Computed values

| formula | space group | system | theory | remark | ²⁹Si Fermi contact term [MHz] | axial component b of the ²⁹Si hyperfine tensor (A∥ = a + 2b) [MHz] |
|---|---|---|---|---|---|---|
| Si | - | indium-vacancy complex (In(Si)–v(Si)), charge -2, spin 1/2, about C2h symmetry, nucleus: Si with 4 Si at 2.35 to 2.36 Å, 3.91 Å from the atom with the most spin, mean of 4 alike | PBEsol on HSE06 geometries | the isotropic part lacks core polarization | -5.96 | -1.96 |
| 4H-SiC | P63mc | Cl on C's site next to a vacancy of Si, 4H polytype, charge +2, spin 3/2, on the hexagonal site of Si and the quasi-cubic site of C, about Cs symmetry, nucleus: Si with 4 C at 1.85 to 1.89 Å, 1.85 Å from the atom with the most spin, mean of 2 alike | r2SCAN on HSE06 geometries | a state with opposed spins is lower; the ground state is unsure; the isotropic part lacks core polarization | 11.0 | 0.11 |